* H2O2 adsorbed on Ir(111) precovered with 3.1 acac per nm², 1.61 nm² cell, acac: acetylacetonate: rev-vdW-DF2 (remark: the layer has a lower arrangement that the search missed; the search may have missed a lower arrangement of the layer) longest oxygen-hydrogen bond length in the adsorbate 0.99 Å, d_O–O of the adsorbed species 1.46 Å